Formula; Symmetry; Theory; Result
IrHfSr2O6; C2/m; HSE06 hybrid DFT; maximum spin magnetic moment on a single atom 0.590 μ_B
Ca2MnRe3O16; Cm; r2SCAN+D3(BJ); "mean interatomic distance between manganese and its 4 nearest neighbouring atoms 1.594 Å; mean interatomic distance between rhenium and its 4 nearest neighbouring atoms 1.725 Å"
RhTeBr; P21/m; rVV10; bulk elastic modulus 39 GPa
Al4Ga2PtY; P4/mmm; DFT (PBEsol); mean atomic volume 18.2 Å³ per atom